Computed values

We ran r2SCAN on Ga2Pt9Zn (P4/mmm) and found that its calculated band gap is 0.00 eV.
When Cl6PuTh (R-3) is calculated with r²SCAN+rVV10, the calculated band gap is 0.35 eV.